Computed values

We ran r2SCAN+U on CsTlNpBr6 (P-31c) and found that its field gradient Vzz (Br) is 13.1 ×10²¹ V/m², its field gradient's asymmetry (Br) is 0.33, its quadrupole coupling size (Br) is 97.8 MHz and its highest NQR line (Br) is 49.8 MHz.
We ran DFT (r2SCAN) on Na2PuTiSe4 (P2/m, no. 10) and found that its states at the Fermi level is 0.19 per eV per atom.
We ran DFT (r2SCAN) on ordered ZnIn1.5Ga4.5 (Immm, no. 71) and found that its density is 6.74 g/cm³.
We ran r2SCAN+rVV10 on FrYZnPo3 (Cmcm, no. 63) and found that its mean Bader basin volume (Fr) is 44.2 Å³, its mean Bader basin volume (Y) is 17.0 Å³, its mean Bader basin volume (Zn) is 18.1 Å³ and its mean Bader basin volume (Po) is 50.7 Å³.